Calculated properties

- the gas-phase insertion SiH2Cl2 + SiF2 → SiHCl2SiHF2: CCSD(T)//ωB97X-D3(BJ) Δ_rH(298 K) -113.0 kJ/mol